## Ag2ZnGa in Pmm2
r²SCAN results
incompressibility: 90 GPa

## FeIr3 in I4/mmm
r²SCAN results
density: 19.05 g/cm3
decomposition energy (negative if stable): 16 meV atom⁻¹
cohesive energy E_c: 6.61 eV/atom
lab value: FeIr3 (chengdeite, Pm-3m): density 19.3 g/cm³ (X-ray density)

## (0001) ZrRh36Sn23 surface in R3
r²SCAN results
E_surf: 1.2 J/m^2

## WRu3Si2 in P-3m1
r²SCAN results
density: 11.26 g/cm3
decomposition energy (negative if stable): 231 meV atom⁻¹
cohesive energy E_c: 6.27 eV/atom
total DOS at the Fermi energy: 0.80 per eV per atom

## Hf3ZrN4 in P6_3/mmc, nickel interstitial defect
r²SCAN results
change in total magnetic moment of the cell on adding one Ni atom: 0.00 μ_B

## Pd3Au2 in C2/m
r²SCAN results
mean atomic volume: 16 Å3/atom

## TlErTe2 in R-3m
r2SCAN+rVV10 results
mean atomic volume: 33 Å3/atom

## BaGa2Se4 in Cccm
HSE results
calculated smallest direct band-gap energy E_g,dir: 2.92 eV

## Fe3Rh4Ge in Im-3m
r²SCAN results
mean atomic volume: 13 Å3/atom

## (001) Y2CoGe4 surface in Amm2, no spin
r²SCAN results
E_surf: 1.2 J/m^2

## MgIn2GeN4 in I-42m, (102) surface
r2SCAN+rVV10 results
VBM depth below vacuum: 5.1 eV

## Ba12La7ScTi8Nb8O60 in P3m1
r²SCAN results
E_f: -3.4 eV/atom

## Ca2NiO3Cl in P4/nmm
r2SCAN+U+rVV10 results
mean atomic volume: 14 Å3/atom

## murdochite-type Ni6MnO8 in Fm-3m
r2SCAN+U results
G-modulus: 96 GPa
Young's modulus E: 245 GPa

## Sr2LuBiO6 in P21/c
HSE results
calculated band-gap energy: 3.7 eV

## CeAsO3 in P2_1/c
HSE results
calculated band-gap energy: 3.7 eV

## (0001) Li2CaO2 surface in P-3m1
r²SCAN results
E_surf: 0.7 J/m^2

## kalicinite (potassium acid carbonate)
the RPA on parting layers (on PBEsol's orbitals, with r2SCAN+rVV10's spacing and relaxation) results
RPA exfoliation energy: 37.0 meV/Å²

## In2GeTe in I-42d
GGA-PBEsol results
mean atomic volume: 32 Å3/atom

## Ag2In2Se3S in C2
DD-RSH-CAM with spin-orbit coupling results
calculated band-gap energy: 1.5 eV

## (111) Zr3Rh4Ga8 surface in Fm-3m, slab: large
r²SCAN results
r²SCAN ΔE_ads(H): -1.17 eV
adsorption energy of OH calculated with the r²SCAN functional: -2.411 eV
ΔE(H*) − ΔE(OH*) computed with r2SCAN: 1.24 eV

## In2Ga4O9 in C2/m
GGA-PBEsol results
calculated band-gap energy: 1.7 eV

## Hf11N12 in P-1
r²SCAN results
E_f: -1.9 eV/atom

## Ca4Ta6O19 in I23, neutral O vacancy, O-rich
r²SCAN results
formation energy E_f: 5.3 eV